Within HSE, AgIrS2 [R3m, #160] is found to have an average volume per atom of 18.5 A^3/atom.
LiMgAuAl2O5 [P21/m, #11] was studied in an independent-particle absorption spectrum (r²SCAN, shifted to HSE06's gap), where its calculated energy of the absorption threshold above the fundamental gap equals 0.62 eV, its 589 nm birefringence equals 0.406 and its optical constant n at 589 nm equals 2.31.
Within HSE, RhIrSe3 [P21/c] is found to have a calculated band gap of 0.60 eV.
YZr6NbN8 [Fm-3m] was studied in GGA-PBEsol, where its shear modulus G equals 155 GPa and its Young's modulus equals 390 GPa.
Within revTPSS, Ca4Tm2Pb2CO [P4/mmm, #123] (remark: 4f moments left out) is found to have a net magnetization of 0.00 μB/atom.
Within r²SCAN, Ca3Al2Ge3O12 [C2, #5] is found to have a splitting between the lowest and next conduction bands at the conduction band minimum of 2.34 eV, a minimum VB1–VB2 splitting over states near the VBM of 0.14 eV, a smallest principal effective mass of holes of 4.02 m_0, a mh* along the heaviest direction of 18.39 m_0, a splitting between the spin-up and spin-down valence band maxima of 0.00 eV and a splitting between the top two valence bands at the VBM of 0.19 eV.
Within r²SCAN, La3ThSi8 [C222, #21] is found to have a K0 of 89 GPa.
Within HSE, CaO [P63/mmc] is found to have a net magnetization of 0.00 μB/atom.